Computed values

Task: estimate the GGA-PBE result for the (001) AlScO3 surface (C2/m) (film thickness 12.8 Å).
Answer: E_vac − E_CBM 2.18 eV